r²SCAN on HSE06 geometries gives a vacancy of O in cubic Y2O3 (space group Ia-3) (charge +1, spin 1/2, about C1 symmetry, nucleus: Y with 5 O at 2.17 to 2.27 Å, 4.23 Å from the atom with the most spin) (remark: hardly checked against measurements for such a metal; the orbital term is left out, and may be large; the isotropic part lacks core polarization) an isotropic ⁸⁹Y hyperfine coupling a of -45.3 MHz and an axial ⁸⁹Y hyperfine coupling b (A∥ = a + 2b) of -6.12 MHz.
DFT (r2SCAN) predicts that a Ga atom (bonded to 4 O and 1 H; to 5 O without the defect; 2.03 Å from the defect) at an O vacancy holding two H (charge +2; as one H on metal and a hydroxyl; the missing O was bonded to 1 In and 3 Ga; nearest metals Ga at 1.9 Å, Ga at 2.2 Å, Ga at 2.3 Å, In at 2.5 Å and Ga at 3.6 Å) in a-In-Ga-O (cation ratio In:Ga = 1:5) (remark: such values missed their lab check; a learned potential made the glass) has a quadrupole coupling C_Q of ⁷¹Ga of 18.6 MHz and a field-gradient asymmetry η of 0.40.
RPBE gives Rh self-diffusion along the coincidence interface of Rh(111) with β-Si3N4(0001) (matched at 25:3 surface cells, rotated by 30°, Si3N4 strained by 2% and 2%) (remark: the same calculation in r2SCAN missed its lab check; an idealized interface) a migration barrier of the Rh vacancy (along [-101]) of 1.19 eV, a migration barrier of the Rh vacancy (along [1-21]) of 1.19 eV, a migration barrier of the Rh self-interstitial (along [-101]) of 2.01 eV and a migration barrier of the Rh self-interstitial (along [1-21]) of 2.01 eV.
ωB97M-V//ωB97X-D3(BJ) predicts that the gas-phase dissociation GaMe(NMe2)2⁻ → GaMe(NMe2) + NMe2⁻ (remark: not checked against measurements; the ion is at best metastable) has a dissociation energy at 0 K of 2.61 eV.
detailed balance with unit sticking on optB88-vdW//rev-vdW-DF2 gives Al(CH₃)Br₂ adsorbed on the Al/Sc-terminated Al₃Sc(111) surface (remark: the same calculation in rev-vdW-DF2 missed its lab check on binding energies; some starts fell apart, so it may be short-lived) a log10 of the desorption rate constant in s⁻¹ (200 °C) of -3.1, a log10 of the desorption rate constant in s⁻¹ (300 °C) of 0.3 and a log10 of the desorption rate constant in s⁻¹ (400 °C) of 2.7.
HSE06 at r²SCAN's lattice predicts that the silicon-scandium pair (Si_{C}–Sc_{Si}) in 4H-carborundum (4H polytype, charge 0, C3v symmetry, local vibrational mode: the only one, 2-fold degenerate, in a phonon gap) (remark: its lab check passed, but had no case like this) has a harmonic wavenumber of 650 cm-1.
scalar-relativistic Hartree-Fock predicts that an isolated pair of neutral Be and Cl atoms (lowest electronic state found, head-on collision, by centre-of-mass energy) (remark: not checked against measurements) has a distance of closest approach (at 1000 eV) of 0.2651 Å and a distance of closest approach (at 3000 eV) of 0.1425 Å.
transition-state theory on r²SCAN on r²SCAN+rVV10 geometries gives one H2O molecule in amorphous SiOₓ with x = 1.75 (modelled as Si40O70) (remark: not checked against measurements; the glass is a bond-switching model; may hold only below about 10^3 Pa; uncertain by an order of magnitude or more; a real film may be far more permeable) a log10 of the permeability in mol/(m s Pa) (dilute gas, 25 °C, median over 5 cells) of -24.9.
r²SCAN+rVV10 gives WOCl₄ on clean NiAl(110) (coverage 1.08 per nm², intact) (remark: partly dissociated, with a bond stretched by over 18%) a net Bader charge on the adsorbate of -1.78 e, a work function change on adsorption of 0.66 eV and a magnitude of the adsorbate's Hirshfeld spin moment of 0.67 μB.
ωB97M-V/SMD//B3LYP-D4 predicts that neutral In–P bond hydrolysis in InCl₂(H₂O)–PH₂ (InP cluster model) in water (3 further explicit waters, in pure water, hydrolysis) (remark: this method missed its lab check; the change with temperature is unreliable; the metal has fewer neighbors than in many solids, so may react far more easily than its film; the metal may hold too few waters; ωB97M-V's barriers on metals are below measured ones) has a Gibbs energy barrier at 80 °C (largest rise from the reactants or any minimum reached first) of 95.8 kJ/mol, a log10 of the Eyring rate per bond in s⁻¹ (80 °C, in pure water) of -1.3, a Gibbs energy barrier at 160 °C (largest rise from the reactants or any minimum reached first) of 110.3 kJ/mol and a log10 of the Eyring rate per bond in s⁻¹ (160 °C, in pure water) of -0.3.
transition-state theory on CCSD(T)//ωB97M-V with Lindemann falloff gives the gas-phase reaction SiH3Cl → SiH2 + HCl (remark: the same calculation in ωB97M-V missed its lab check on main-group rates; the saddle lies below the separated products) a log10 of the rate constant in s⁻¹ (300 °C, in 100 Pa of N2) of -14.8.
transition-state theory on rev-vdW-DF2//r²SCAN+rVV10 gives the etch step (*N)3Si(NH2) + HF(g) + NH3(g) → (*N)3SiF + NH3(g) + NH3(g) (HF replacing NH2, with NH3 as the proton's relay) on NH₂/NH-terminated β-Si₃N₄(101̄0) (4.5 NH₂/nm², 4.5 NH/nm²) (1.32 nm² cell) (remark: r2SCAN+rVV10 missed its lab check on barriers) a log10 of the rate constant of crossing the barrier in s⁻¹ (from an intermediate, 25 °C) of 0.0, a log10 of the rate constant of crossing the barrier in s⁻¹ (from an intermediate, 250 °C) of 6.1 and a log10 of the rate constant of crossing the barrier in s⁻¹ (from an intermediate, 600 °C) of 9.4.